DFT results

When CaF5Ti (C2/c) is calculated with HISS (remark: doubtful), the calculated largest gap near EF is 4.887 eV.

We ran PBEsol on Cl6Pb2Pd (P21/c) (remark: doubtful: it relaxed to a cell whose proportions differ from the given one's by over 8%) and found that its calculated largest gap near EF is 1.480 eV and its calculated E_LUMO − E_HOMO is 1.480 eV.

When S substituting for Se (site 2 of 2) in MgGaAlSe2Te2 (P1) (25% S) is calculated with LDA, the calculated largest gap near EF is 1.566 eV and the calculated E_LUMO − E_HOMO is 1.566 eV.

We ran r2SCAN+SOC on the point defect Se_O in H2O2PRb (Pnma) (substitution level 1/16) and found that its calculated largest gap near EF is 4.686 eV and its calculated E_LUMO − E_HOMO is 4.686 eV.